Calculated properties

An O atom (bonded to 3 Ga; 2.68 Å from the defect) at interstitial H (charge +1; as a hydroxyl; nearest metals Ga at 2.4 Å, Ga at 2.5 Å, Ga at 2.7 Å, Ga at 3.1 Å and Ga at 3.3 Å) in a-Ga2O3 was studied in DFT-r2SCAN (remark: such values missed their lab check; a learned potential made the glass; includes a lasting rearrangement of the glass), where its ¹⁷O quadrupole coupling C_Q (eQV_zz/h) equals 5.94 MHz and its EFG tensor asymmetry equals 0.70.